r2SCAN run on Sc3AgGa2 (space group P-3m1, trigonal) finished: atomic volume = 19.2 Å3/atom
r2SCAN run on Co2AsTe2 (space group P63/mmc, hexagonal) finished: atomic volume = 20.5 Å3/atom